How well do first-principles methods describe TbBe13 (Fm-3c)?

Density: lab: 3.404 g/cm³ (X-ray density) | calculated: r2SCAN meta-GGA 3.46 g/cm³